1. polycrystalline fcc Rh interconnect line with no liner, trench AR 2, 295 K, non-specular walls, grains one line-width long: r²SCAN + a Boltzmann-Landauer line model (remark: not checked against measurements; some of the line model's inputs missed their lab checks; the functionals differ widely on the bulk resistivity) resistivity from phonon scattering 4.50 μΩ cm, resistivity added by wall scattering (10 nm wide trench) 2.28 μΩ cm, resistivity added by wall scattering (20 nm wide trench) 1.09 μΩ cm, resistivity added by grain-boundary scattering (10 nm wide trench) 4.18 μΩ cm, resistivity added by grain-boundary scattering (20 nm wide trench) 2.09 μΩ cm